* trigonal Ti2Sn3S7Se3 (P3m1), -1.5% axial strain in the [11-20] direction: PET-OMAD-S+D3(BJ) (machine-learned potential) energy relative to the unstrained cell 1.641 meV/atom, uniaxial stress, positive in tension -1.770 GPa
* trigonal tin monocarbide (P3m1), under biaxial strain of +1.6% in the (0001) plane: r2SCAN energy relative to the unstrained cell 8.394 meV/atom, mean in-plane stress, positive in tension 5.074 GPa
* rock salt indium(II) selenide (Fm-3m), under biaxial strain of +0.75% in the (001) plane: PET-OMAD-S (machine-learned potential) energy relative to the unstrained cell 0.806 meV/atom, mean in-plane stress, positive in tension 0.678 GPa
* rhombohedral TiSiC2 (R3m), -0.5% axial strain in the [0001] direction: WC energy relative to the unstrained cell 0.303 meV/atom, uniaxial stress, positive in tension -1.648 GPa
* orthorhombic caesium peroxide (Cmce), +1.5% axial strain in the [010] direction: r2SCAN energy relative to the unstrained cell 0.561 meV/atom, uniaxial stress, positive in tension 0.452 GPa
* rhombohedral SnGe4SSe4 (R3m), -3% axial strain in the [0001] direction: PBEsol (remark: doubtful: it relaxed to a cell whose proportions differ from the given one's by over 8%) energy relative to the unstrained cell 2.874 meV/atom, uniaxial stress, positive in tension -1.410 GPa
* post-perovskite MgGeO3 (Cmcm), -1% biaxial strain in the (010) plane: PBEsol energy relative to the unstrained cell 2.653 meV/atom, mean in-plane stress, positive in tension -4.720 GPa
* tetragonal barium rhodium gallium arsenide (BaRh2GaAs) (I4mm), under biaxial strain of +1% in the (100) plane: SevenNet-0 (machine-learned potential) energy relative to the unstrained cell 0.945 meV/atom, mean in-plane stress, positive in tension 0.695 GPa
* trigonal calcium lanthanum palladium arsenide (CaLaPd2As2) (P-3m1), +3.6% axial strain in the [11-20] direction: vdW-DF-cx (remark: doubtful) energy relative to the unstrained cell 9.475 meV/atom
* monoclinic lithium copper oxide (Li5CuO4) (C2/m), under biaxial strain of -0.5% in the (100) plane: PBEsol+U energy relative to the unstrained cell 0.221 meV/atom, mean in-plane stress, positive in tension -0.740 GPa
* monoclinic CdHgSeTe (Pm), [001] axis strained by +1.6%, remaining dimensions unchanged: MACE-MPA-0 (machine-learned potential) energy relative to the unstrained cell 1.535 meV/atom, uniaxial stress, positive in tension 0.902 GPa
* hexagonal dilithium peroxide, [0001]–[11-20] shear strain: +4.5%: LDA energy relative to the unstrained cell 2.192 meV/atom, shear stress 2.046 GPa
* trigonal silver tin gallium fluoride (AgSnGaF6) (P3), under biaxial strain of +3% in the (0001) plane: SevenNet-l3i5 (machine-learned potential) energy relative to the unstrained cell 6.036 meV/atom, mean in-plane stress, positive in tension 2.025 GPa
* rhombohedral barium strontium telluride (Ba4SrTe5) (R-3m), +1.2% axial strain in the [0001] direction: rev-vdW-DF2 energy relative to the unstrained cell 0.675 meV/atom, uniaxial stress, positive in tension 0.433 GPa
* tetragonal cesium silver chloride (Cs5AgCl4) (I4/mmm), +0.8% axial strain in the [001] direction: r2SCAN energy relative to the unstrained cell 0.238 meV/atom, uniaxial stress, positive in tension 0.209 GPa
* wolframite-type scandium orthoniobate (P2/c), +1% axial strain in the [001] direction: MACE-MPA-0+D3(BJ) (machine-learned potential) energy relative to the unstrained cell 0.740 meV/atom, uniaxial stress, positive in tension 2.009 GPa
* trigonal sodium calcium lanthanum bromide (NaCaLaBr6) (P3), under biaxial strain of -2.25% in the (11-20) plane: r2SCAN+SOC energy relative to the unstrained cell 4.562 meV/atom, mean in-plane stress, positive in tension -1.133 GPa
* AgLi2PS4 (I-42m), +4.5% shear strain between [100] and [001]: r2SCAN energy relative to the unstrained cell 2.425 meV/atom, shear stress 0.865 GPa
* tetragonal aluminum orthoarsenate (I-4), under biaxial strain of +2% in the (001) plane: MS-PBEl energy relative to the unstrained cell 1.084 meV/atom, mean in-plane stress, positive in tension 0.726 GPa
* TaAsO5 (P4/nmm), -3.6% uniaxial strain along [110], other dimensions held: PBEsol energy relative to the unstrained cell 11.99 meV/atom, uniaxial stress, positive in tension -8.446 GPa
* InGaAlAs3 (P3m1), +3% uniaxial strain along [0001], other dimensions held: PET-MAD-S 1.6+D3(BJ) (machine-learned potential) energy relative to the unstrained cell 8.522 meV/atom, uniaxial stress, positive in tension 3.708 GPa
* cubic titanium platinum silicide (TiPtSi) (F-43m), under biaxial strain of +0.5% in the (001) plane: AM05 energy relative to the unstrained cell 0.495 meV/atom, mean in-plane stress, positive in tension 1.092 GPa
* tetragonal YNbO4 (I41/a), +1.6% biaxial strain in the (001) plane: PET-OMAD-S (machine-learned potential) energy relative to the unstrained cell 6.096 meV/atom, mean in-plane stress, positive in tension 4.881 GPa
* trigonal GaBNP (P3m1), under biaxial strain of -3% in the (10-10) plane: PBEsol energy relative to the unstrained cell 30.36 meV/atom, mean in-plane stress, positive in tension -14.14 GPa
* tetragonal SnGeO4 (I-4m2), +2% biaxial strain in (001), no Poisson relaxation: PBEsol energy relative to the unstrained cell 9.737 meV/atom, mean in-plane stress, positive in tension 6.502 GPa
* kesterite-type CZGeS, under biaxial strain of +1.5% in the (110) plane: r2SCAN energy relative to the unstrained cell 4.021 meV/atom, mean in-plane stress, positive in tension 2.291 GPa
* Cs2Pb2I2Cl3Br (Amm2), +3.6% shear strain between [100] and [001]: r2SCAN energy relative to the unstrained cell 0.792 meV/atom, shear stress 0.179 GPa
* rhombohedral indium gallium oxide (InGaO3) (R3c), under biaxial strain of -0.75% in the (0001) plane: PBEsol energy relative to the unstrained cell 1.540 meV/atom, mean in-plane stress, positive in tension -3.000 GPa
* orthorhombic GaAl3Sb3As (Pmm2), under biaxial strain of +0.75% in the (100) plane: PBEsol energy relative to the unstrained cell 1.128 meV/atom, mean in-plane stress, positive in tension 0.874 GPa
* MgB2GeN4 (I-42m), +2.4% uniaxial strain along [100]: MACE-MPA-0 (machine-learned potential) energy relative to the unstrained cell 3.338 meV/atom, uniaxial stress, positive in tension 5.311 GPa
* trigonal indium gallium aluminum nitride (In3GaAl2N6) (P3m1), under biaxial strain of -1.2% in the (0001) plane: PET-OMAD-S (machine-learned potential) energy relative to the unstrained cell 3.677 meV/atom, mean in-plane stress, positive in tension -3.796 GPa
* tetragonal NbPd4 intermetallic (I4/m), under biaxial strain of -0.5% in the (001) plane: PET-OMat-S (machine-learned potential) energy relative to the unstrained cell 0.355 meV/atom, mean in-plane stress, positive in tension -0.763 GPa